DFT results

* beta′-AgZn: DFT-r2SCAN density of states within about 0.2 eV of the Fermi level 0.230 states/eV per atom, mean Fermi velocity 14.76 10⁵ m/s